{"formula": "Ag1 Ga1 Sr1 Zn1", "sg": "R3m", "xc": "hybrid DFT (HSE06)", "remark": "doubtful: it includes the strain energy of another functional's geometry", "ΔH_f [eV/atom]": -0.26}
{"formula": "ordered Sn0.2Ge0.8S0.4Se0.6", "sg": "R3m", "xc": "PET-OMat-S (machine-learned potential)", "elastic stiffness c44 [GPa]": 27.38, "Poisson's ratio (Voigt–Reuss–Hill average)": 0.258, "speed of sound (longitudinal, polycrystalline) [km s⁻¹]": 3.495, "S-wave velocity of the polycrystalline material [km s⁻¹]": 1.997, "Θ_D (elastic) [K]": 230.0}